Calculations on SnGd2At2 (P-3m1, No. 164) with r²SCAN+rVV10 yield a formation energy from the elements of -1.13 eV/atom.